At the r²SCAN ΔSCF level, a complex of substitutional P on the N site and substitutional As on the N site in wurtzite gallium mononitride (P6_3mc) (charge 0, atom: Ga with 2 N at 1.91 Å, 1 P at 2.20 Å and 1 As at 2.25 Å, 2.2 Å from the defect) (remark: such values missed their lab check, which had only other elements) shows a change in gallium 2p binding energy from its perfect-crystal value of -0.31 eV, an initial-state component of the gallium 2p XPS chemical shift, referenced to the defect-free host of 0.16 eV and a ΔE_B(Ga 2p) due to final-state effects (vs. the pristine host) of -0.47 eV. According to RPBE//r²SCAN+rVV10, the reaction SiH2(g) + Cl* → SiH2Cl* (insertion in a surface bond) at a surface Ge atom on Ge(111):Cl (1.25 nm² supercell) (remark: not checked against measurements; a structure isn't fully relaxed) has an E_ads of the unreacted molecule (negative = bound) of -0.03 eV. According to r2SCAN, Gd-substituted polar orthorhombic Hf0.5Zr0.5O2 with Gd on 6.25% of cation sites and 1.56% of the O sites vacant to compensate it (epitaxial constraint: polar phase (001), biaxial strain -3%, orientation of lowest energy for this phase, 1 SQS, Hf15Zr15Gd2O63) (remark: not checked against measurements) has an energy referenced to the polar Pca21 film of -59.8 meV per formula unit. At the RPBE//r²SCAN+rVV10 level, the reaction GaCH3(g) + H* → GaH(CH3)* (insertion in a surface bond) at a surface In atom on hydrogen-terminated InN(0001) surface (3/4 ML H, 1.30 nm² supercell) (remark: not checked against measurements) shows an activation barrier from the adsorbed state of 0.87 eV, an apparent activation energy (TS relative to the separated reactants) of -0.79 eV and an activation energy for the back reaction of 0.19 eV.